Calculated properties

monoclinic Al3BNP3 (Cm)
functional: GGA-PBEsol
remark: without LO-TO splitting
highest zone-center phonon frequency: 723 cm-1

Pb5SnS4Se2 (P-3m1), (10-10) surface, 10.9 Å film
functional: vdW-DF-cx
remark: doubtful: it includes the strain energy of another functional's geometry
surface energy: 0.58 J/m2

tetragonal Np(100) surface (P4/nmm), film thickness 4.6 Å
functional: r2SCAN+SOC
work function: 3.60 eV

orthorhombic Ga2AlN2As(100) surface (Imm2), film thickness 6.8 Å
functional: LDA
work function: 4.29 eV